We ran PW91 on beryllium selenide (space group P4₂/mnm, #136) and found that its calculated minimum vertical band gap is 3.409 eV. Measurements on BeSe (zincblende, F-43m) find a smallest direct gap of 5.5 eV (direct gap at zone centre).
When ordered In₀.₂₅Ga₀.₇₅Se (space group Cm, #8) (+2.25% strain along [100], no Poisson relaxation) is calculated with PBE+D3(BJ), the calculated minimum vertical band gap is 0.714 eV.
When Ge₂ZrSnO₆ (space group R3m, #160) is calculated with PBE0@PBE, the calculated minimum vertical band gap is 4.811 eV.
When ordered GaP₀.₇₅As₀.₂₅ (space group Amm2, #38) is calculated with r2SCAN+D4, the calculated minimum vertical band gap is 1.732 eV.
We ran DFT-PBE on Ga3AlAs4 (space group Pmm2) (-1% biaxial strain in the (100) plane) and found that its calculated minimum vertical band gap is 0.576 eV. Experiment gives Ga0.75Al0.25As (alloy, F-43m) a band gap of 1.81 eV (film, 300 K, direct, reflectivity).
We ran LDA (VWN) on Mg3ZnO4 (space group R-3m) (-0.5% uniaxial strain along [0001]) and found that its calculated minimum vertical band gap is 3.127 eV.
We ran DFT-PBE on a two-dimensional structure of MoSeTe (in-plane εxx = εyy = +0.5%) and found that its calculated minimum vertical band gap is 1.228 eV.
When CdZnS2 (space group P3m1) is calculated with DFT-PBE, the calculated minimum vertical band gap is 1.452 eV.
We ran hybrid DFT (HSE06) on Sc2GaAlO6 (space group P-6m2) (+1.6% uniaxial strain along [0001], other dimensions held) and found that its calculated minimum vertical band gap is 4.966 eV.
When ordered SnZr₀.₅Ti₀.₅O₃ (space group Pmm2, #25) is calculated with hybrid DFT (HSE06), the calculated minimum vertical band gap is 3.141 eV.
We ran DFT-PBEsol on ordered AlSb₀.₇₅As₀.₂₅ (space group P4̄3m, #215) and found that its calculated minimum vertical band gap is 0.806 eV.
We ran HSE06@PBE on ordered Mg₀.₂₅Cd₀.₅Zn₀.₂₅Se (space group Amm2, #38) (-2.4% [100] uniaxial strain) and found that its calculated minimum vertical band gap is 1.897 eV.
We ran PBE0 on cubic perovskite barium titanate (Pmmm prior to relaxation) and found that its calculated minimum vertical band gap is 3.964 eV. In the lab, it shows a band gap of 3.41 eV (thermal gap from high-temperature equilibrium conductivity (above 600 C), conductivity minimum vs PO2).
We ran r2SCAN+rVV10 on Al3B5N8 (space group Pmm2) (at 4 GPa) and found that its calculated minimum vertical band gap is 3.226 eV.
When tetragonal potassium niobate (-1.5% [110] uniaxial strain) is calculated with hybrid DFT (HSE06), the calculated minimum vertical band gap is 3.805 eV.
When TlCl (space group Fm-3m) is calculated with HSE06@PBE, the calculated minimum vertical band gap is 3.299 eV. Experiment gives TlCl (Pm-3m) a smallest direct gap of 3.42 eV.
We ran revTPSS on sodium tantalate (space group R3̄, #148) and found that its calculated minimum vertical band gap is 4.851 eV. In experiments on NaTaO3 (orthorhombic, Pnma), the band gap is 4.1 eV (direct).
When ordered W₀.₅Mo₀.₅O₃ (space group Amm2, #38) is calculated with hybrid DFT (HSE06), the calculated minimum vertical band gap is 2.757 eV.
When Ga3AsSb2 (space group I-4m2) (+4.5% biaxial strain in the (001) plane) is calculated with DFT (r2SCAN) (remark: doubtful: the gap is so narrow that the bands may be crossed or inverted), the calculated minimum vertical band gap is 0.038 eV.
When In₂BN₃ (space group P3m1, #156) is calculated with DFT-PBEsol, the calculated minimum vertical band gap is 0.224 eV.
When Li₇NbO₆ (space group R3, #146) is calculated with HSE06@PBE, the calculated minimum vertical band gap is 6.116 eV.
We ran DFT (LDA) on Pb₇SSe₃Te₃ (space group Cm, #8) and found that its calculated minimum vertical band gap is 0.167 eV.
We ran DFT-PBEsol on Si2GeO6 (space group C222) (+1% biaxial strain in the (010) plane) and found that its calculated minimum vertical band gap is 4.657 eV.
When CaBe₂CS (space group P3m1, #156) ((0001) in-plane biaxial strain of +3.6%) is calculated with PBEsol+D3(BJ), the calculated minimum vertical band gap is 2.436 eV.